Calculated properties

Ba3Cu4P4 [P-3m1], As atom occupying a P lattice site (3-fold site), 1 in every 12 substituted; r2SCAN; mean density of states in a window of roughly ±0.4 eV centred on EF: 0.406 states/eV per atom
La4Cu2O [I4/mmm], S substituting for O, 1 in 5; HSEsol; mean density of states in a window of roughly ±0.4 eV centred on EF: 0.673 states/eV per atom